α-cristobalite SiO2(101) with 2.4 OSiMe3 and 2.4 OH per nm², reaction O-H* + WF6 → O-WF5* + HF (first ligand exchange), in-plane supercell area of 1.63 nm²; transition-state theory on RPBE//r2SCAN+rVV10 (remark: r2SCAN+rVV10 missed its lab check on barriers); log10 of the rate of crossing the barrier in s⁻¹ (from the gas at 1 Torr, per free site, 100 °C): -30.6; log10 of the rate of crossing the barrier in s⁻¹ (from the gas at 1 Torr, per free site, 200 °C): -24.1; log10 of the rate of crossing the barrier in s⁻¹ (from the gas at 1 Torr, per free site, 300 °C): -19.8; log10 of the rate of crossing the barrier in s⁻¹ (from the gas at 1 Torr, per free site, 400 °C): -16.8